- amorphous In-Ga-Zn oxide (In:Ga:Zn = 1:3:6), Zn atom (with a share of the trapped electrons; neighbours O at 2.00, 2.04 and 2.09 Å; nearest metal Ga at 2.37 Å; 5.36 Å from the defect) at an O vacancy holding one H (charge -1; as H on metal; the missing O was bonded to 2 Ga and 2 Zn; nearest metals Zn at 1.8 Å, Zn at 2.2 Å, Ga at 2.7 Å, Ga at 3.1 Å and Ga at 3.4 Å): r2SCAN (remark: not checked against measurements; a learned potential made the glass; it may ionize in a larger cell; metals trap two of the electrons, and in HSE06 such forms are almost never as stable as charge +1; without the cell's charged background, about 0.2 eV higher per unit of positive charge; with the core hole its sign may differ) initial-state Zn 1s core-level binding energy shift relative to the Zn average in the defect-free film 0.51 eV, initial-state contribution to the Zn 1s binding energy shift, referenced to the same atom with no defect present 0.08 eV
- diamond cubic elemental silicon, Bi_Si defect, charge 0, spin 1/2, about Td symmetry, nucleus: Si with 4 Si at 2.36 Å, 6.67 Å from the atom with the most spin, mean of 4 alike: DD-PBE0 on HSE06 geometries (remark: the cell is far too small for this state; the isotropic part lacks core polarization) ²⁹Si isotropic hyperfine coupling constant -6.28 MHz, ²⁹Si anisotropic hyperfine parameter b (with A∥ = a + 2b) -0.09 MHz
- normal-density SiO2 continuous random network generated by bond switching, one HCl molecule, one amorphous cell, at the diffusion path's bottleneck, nearest atom 2.49 Å from its center in the gas-free matrix, minimum penetrant–matrix distance H–O 2.55 Å: r²SCAN+rVV10 (remark: not checked against measurements; the glass is a bond-switching model; the gas only turns or shifts at the saddle; the top is approximate, as no saddle converged) energy barrier for permeation from the gas phase to the highest saddle point on the most favourable path through the glass 0.40 eV, migration barrier from the lowest-energy site to the highest saddle point on the most favorable path through the glass 0.84 eV, ZPVE contribution to the permeation energy barrier 0.06 eV
- amorphous indium gallium zinc oxide with an atomic ratio of In:Ga:Zn = 5:1:6, O atom (of a hydroxyl; neighbours Zn at 1.96 Å (which has 4 O), Ga at 2.15 Å (5 O), In at 2.31 Å (5 O); H at 0.991 Å; 0.99 Å from the defect) at interstitial H (charge -1; as a hydroxyl; nearest metals Ga at 2.4 Å, In at 2.5 Å, Ga at 2.5 Å, Zn at 2.6 Å and Zn at 2.6 Å): r2SCAN (remark: such values missed their lab check; a learned potential made the glass; it may ionize in a larger cell; metals trap two of the electrons, and in HSE06 such forms are almost never as stable as charge +1; includes a lasting rearrangement of the glass) C_Q(¹⁷O) -5.04 MHz, η_Q 0.55
- amorphous indium gallium zinc oxide with an atomic ratio of In:Ga:Zn = 2:1:3, O atom (neighbours Ga at 1.85 Å (which has 4 O), Zn at 1.99 Å (4 O), Zn at 2.05 Å (4 O), Zn at 2.06 Å (4 O)), melt-quench model no. 3, without defects, 1 eV smearing, energy calibration from the experimental ZnO peak position: LAK with a full core hole on r²SCAN geometries (remark: such values missed their lab check; a learned potential made the glass) O K-edge absorption onset at a cross section of 0.25 Mb 532.74 eV, center of gravity of the O K-edge absorption from 528 to 548 eV 538.32 eV, photon energy of the 1st of 2 absorption maxima at the oxygen K edge 535.6 eV, E_peak (O K-edge XAS, 2nd of 2 peaks) 537.5 eV
- beta-Si3N4 [P63/m], Al on Si's site next to Si on N's site, charge +1, spin 1/2, on the N site with 3 Si at a mean 1.73 Å, about C1 symmetry, nucleus: N with 2 Si at 1.70 to 1.71 Å and 1 Al at 1.78 Å, 2.94 Å from the atom with the most spin: PBEsol on HSE06 geometries (remark: this charge is never the stable one) isotropic hyperfine parameter A_iso of ¹⁴N 20.9 MHz, nitrogen-14 anisotropic hyperfine parameter (A∥ − a)/2 4.16 MHz, local spin population from Voronoi analysis 0.087 electrons
- (111) face of copper, initially clean, with 9.1 Cl per nm² added, one impact of a neutral 35 eV Ar atom, 0° incidence, targeted 0.1 Å from the center of the widest gap between the uppermost atoms, passing 0.09 Å from Cu at −0.5 Å and 1.39 Å from Cu at −2.5 Å relative to the top, 0 K slab: r²SCAN molecular dynamics (remark: one trajectory, not a mean) max. Ar depth relative to the highest host atom (positive below, negative above) -0.65 Å, minimum projectile–Cl separation during the impact 3.01 Å, minimum projectile–Cu separation during the impact 1.30 Å, peak recoil kinetic energy of any single Cu atom in the slab 26.94 eV, peak recoil kinetic energy of any single Cl atom in the slab 0.31 eV
- cobalt monosilicide [#198], Cl bound to the Co vacancy, Cl neighbouring 5 Si and 2 Co, vacancy creation included, Cl from HCl precursor giving off H2, Co removed to its elemental phase: RPBE on rescaled r²SCAN geometries (remark: not checked against measurements) dissolution energy neglecting zero-point vibrations 7.22 eV, energy of solution corrected for zero-point vibrations using r2SCAN frequencies 7.22 eV